DFT results

[r2SCAN] monoclinic LaThPt4Si4 in C2/m, #12: density of electronic states g(E) within roughly 0.4 eV on either side of the Fermi level = 0.518 states/eV per atom
[r2SCAN] trigonal ordered HfTaS0.5Se3.5 in P3m1, #156, neutral Ta self-interstitial (Ta_i), simulation box of 36 atoms: density of electronic states g(E) within roughly 0.4 eV on either side of the Fermi level = 0.468 states/eV per atom
[r²SCAN+SOC] trigonal CaMg3Al8 in P3m1, #156, Ge substituting for Al (GeAl) (site 4 of 4), substitution level 1/24: density of electronic states g(E) within roughly 0.4 eV on either side of the Fermi level = 0.400 states/eV per atom
[OFR2] tetragonal CaMg2Cu2 in I4/mmm, #139, neutral Ca-on-Mg antisite defect (CaMg), simulation box of 25 atoms: density of electronic states g(E) within roughly 0.4 eV on either side of the Fermi level = 0.477 states/eV per atom
[r²SCAN+D3(BJ)-ATM] Sc2Ir2O7 in Fd-3m, neutral O interstitial, 44-atom cell: density of electronic states g(E) within roughly 0.4 eV on either side of the Fermi level = 0.366 states/eV per atom
[HSE06] monoclinic ordered Ge1.5Si2.5C3 in Cm, #8, neutral Ge vacancy (VGe) (next to 3 C), simulation box of 42 atoms: density of electronic states g(E) within roughly 0.4 eV on either side of the Fermi level = 0.153 states/eV per atom
[LDA] tetragonal YTi3Pd12 in P4/mmm, #123: density of electronic states g(E) within roughly 0.4 eV on either side of the Fermi level = 0.250 states/eV per atom
[HSE06] tetragonal Ag4Cu in I4/mmm, #139: density of electronic states g(E) within roughly 0.4 eV on either side of the Fermi level = 0.227 states/eV per atom
[TM] tetragonal Sr2Au3Zn4Sn in P-4m2, #115: density of electronic states g(E) within roughly 0.4 eV on either side of the Fermi level = 0.432 states/eV per atom
[WC] trigonal Hf3Zr2TaN6 in P3m1, #156, P substituting for N (PN) (site 1 of 6), 16.7% P-doped: density of electronic states g(E) within roughly 0.4 eV on either side of the Fermi level = 0.321 states/eV per atom
[vdW-DF2] orthorhombic Sc3PdO in Cmcm, #63: density of electronic states g(E) within roughly 0.4 eV on either side of the Fermi level = 0.837 states/eV per atom
[HISS] SrMg2Ag2Sn2 in R-3m: density of electronic states g(E) within roughly 0.4 eV on either side of the Fermi level = 0.199 states/eV per atom